rev-vdW-DF2 run on SnGeO2 (Pc), (010) in-plane biaxial strain of +0.5% finished: mean atomic volume = 17.9 Å³/atom
PET-OMat-S+D3(BJ) (machine-learned potential) run on Ga4AlBN6 (R3) (remark: without LO-TO splitting) finished: ω_max(Γ) = 791 cm⁻¹
PBEsol+DMFT run on Mg2NiGaO6 (R3), (0001) in-plane biaxial strain of -0.5% finished: largest screened d-shell local moment in the paramagnetic phase = 0.071 Bohr magnetons, max. d-shell μ_inst = 1.208 Bohr magnetons, m*/m_band = 1.048
LDA run on Mn8Ge (I4/mmm), (001)-plane biaxial strain: +1.6%, cell clamped out of plane finished: density of states within about 0.2 eV of the Fermi energy = 1.241 states/eV per atom
LDA run on Pb3Cd2S5 (I4/mmm) finished: hole effective mass mh* harmonically averaged over directions = 0.239 m_e
r²SCAN run on Li2GeSe3 (Imm2) finished: formation energy per atom = -0.90 eV per atom
HSE06+BSE run on Sr3Al3Si2SbO14 (P321) finished: Eb^exc of the direct-exciton ground state = 1.286 eV, optical gap (lowest bright exciton) = 4.767 eV, n(589 nm) with excitonic effects = 1.755
SevenNet-0+D3(BJ) (machine-learned potential) run on Ga4AlAs3Sb2 (Imm2) finished: Debye temperature (elastic) = 230.2 K
GGA-PBEsol run on Hf3TiC2S2 (P-3m1) finished: mean atomic volume = 13.9 Å³/atom
vdW-DF2 run on HfTa2TiO8 (P2/m) finished: density of states within about 0.4 eV of the Fermi energy = 0.427 states/eV per atom, spin polarization near EF = 42.35 %, maximum site-projected spin moment = 0.840 Bohr magnetons
PBEsol+DMFT run on Co4PtNi4 (I4/mmm), uniaxial strain ∥ [100]: -2.4% finished: largest screened d-shell local moment in the paramagnetic phase = 1.069 Bohr magnetons, max. d-shell μ_inst = 1.697 Bohr magnetons, m*/m_band = 2.460
r2SCAN+D3(BJ) run on OsCl4 (Cmmm), (001) in-plane biaxial strain of -1% finished: magnetic moment per atom = 0.00 μB per atom